When V4Ni4GaSi3 (P-43m) is calculated with PBE, the mean atomic volume is 14 A^3/atom.
We ran MACE-MPA-0 (machine-learned potential) on LiPt (Pm-3m) and found that its G_VRH is 48.59 GPa, its Young's modulus E in the Hill approximation is 126.3 GPa, its single-crystal elastic constant C11 is 143.4 GPa, its single-crystal elastic constant C12 is 86.07 GPa, its single-crystal elastic constant C44 is 69.16 GPa and its Poisson's ratio (Hill) is 0.300.
We ran PBEsol on SnOS (P213) (remark: without LO-TO splitting) and found that its highest Γ-point phonon frequency is 518 cm^-1.
We ran PBE+D3(BJ) on AlB2N2P (Cm) (remark: doubtful: the result may have an error that comes from the set-up or the analysis) and found that its maximum first-shell Al–neighbour separation r_max is 1.873 Å.